Calculated properties

Within ωB97M-V//ωB97X-D3(BJ), gaseous ZnMe(nPr) (name: methyl(propyl)zinc) is found to have a C 2p share of the orbital emptied by vertical ionization of 80 %, a H 1s share of the orbital emptied by vertical ionization of 9 %, a C 2s share of the orbital emptied by vertical ionization of 5 %, a share of the orbital emptied by vertical ionization that lies outside the free atoms' occupied shells of 4 % and a root-mean-square radius of the orbital emptied by vertical ionization of 2.1 Å.
Within CCSD(T)//PBE0-D3(BJ), the gas-phase reaction GeH3(NEt2) → GeH2 + HNEt2 (remark: not checked against measurements) is found to have an activation enthalpy at 298 K (one step) of 211.3 kJ/mol.
the reaction Ni(Me-amd)* + O* → Ni(CH3NC(CH3)NCH2)* + OH* on Ni(111) (Me-amd: N,N'-dimethylacetamidinate) was studied in rev-vdW-DF2, where its C-H distance in the transition state (breaking bond) equals 1.55 Å, its H-O distance in the transition state (forming bond) equals 1.12 Å, its magnitude of the transition state's imaginary frequency (rigid slab) equals 1015 cm-1, its net Bader charge on the adsorbate in the transition state equals -0.84 e and its zero-point correction to the forward barrier equals -0.18 eV.
Within rev-vdW-DF2, an ordered monolayer of the phosphonic acid C11H23O3P (R-PO(OH)2 → RPO3H* + ½ H2, R = undec-10-enyl) on bare Mo(110) substrate (4.09 molecules/nm², 2 per cell) (remark: this kind of calculation missed its lab check; such tilts were far too large) is found to have a mean tilt of the tails from the surface normal of 44 degrees.